[r2SCAN+D3(BJ)] wurtzite beryllium selenide: total energy per atom referenced to the zinc-blende (B3) structure = 7.53 meV per atom
[GFN1-xTB (tight binding)] wurtzite boron phosphide: total energy per atom referenced to the zinc-blende (B3) structure = 18.62 meV per atom
[RPA@r2SCAN] wurtzite gallium phosphide: total energy per atom referenced to the zinc-blende (B3) structure = 8.18 meV per atom
[PET-OMAD-S (machine-learned potential)] rock-salt zinc telluride: total energy per atom referenced to the zinc-blende (B3) structure = 234.6 meV per atom
[revTPSS] 2H-gallium arsenide (remark: doubtful: it includes the strain energy of another functional's geometry): total energy per atom referenced to the zinc-blende (B3) structure = 9.14 meV per atom
[HSE06] aluminum arsenide in P4_2/mnm, #136 (remark: doubtful: it includes the strain energy of another functional's geometry): total energy per atom referenced to the zinc-blende (B3) structure = 70.50 meV per atom
[HSEsol] GeSi in P-3m1, #164 (remark: doubtful: it includes the strain energy of another functional's geometry): total energy per atom referenced to the zinc-blende (B3) structure = 12.61 meV per atom
[bond-order (force field)] wurtzite cadmium selenide in P6_3mc, #186: total energy per atom referenced to the zinc-blende (B3) structure = 0.32 meV per atom